Simulation summary

Sr2Y2NaAgSe6 [Amm2]; DFT (LDA); theoretical energy band gap: 1.45 eV
TiTaNbRu3 [P4mm]; PBEsol+SOC; theoretical energy band gap: 0.00 eV
monoclinic K4H2ClBr [P2/m], ε_biax = +3% in the (001) plane; DD-RSH-CAM; theoretical energy band gap: 6.55 eV
monoclinic VTa2N3 [Cm], keeping the Ta2NbN3 lattice; DFT (LDA); theoretical energy band gap: 0.00 eV